## a-InGaZnO₄ cooled at a rate of 3 × 10¹² K/s, In atom (neighbours O at 2.05, 2.09, 2.12, 2.18 and 2.19 Å; nearest metal In at 3.08 Å; 2.38 Å from the defect) at an O vacancy (charge +2; the missing O was bonded to 2 In, 1 Ga and 1 Zn; nearest metals In at 2.4 Å, In at 2.5 Å, Zn at 2.5 Å, Ga at 2.9 Å and Ga at 3.4 Å)
HSE06 on r2SCAN geometries results
remark: such values missed their lab check, which had only other elements; a learned potential made the glass
nuclear quadrupole interaction constant C_Q(¹¹⁵In): 374 MHz
asymmetry parameter of the nuclear quadrupole interaction: 0.69